DFT results

crystal  symmetry  case  method  N(E) within ~0.4 eV of E$_{F}$ [states/eV per atom]
MgPtAl  Pnma, orthorhombic  neutral Pt vacancy, 24-atom cell  r2SCAN  0.330
RuCu$_{3}$S$_{4}$  I-42m, tetragonal  -  LDA  0.480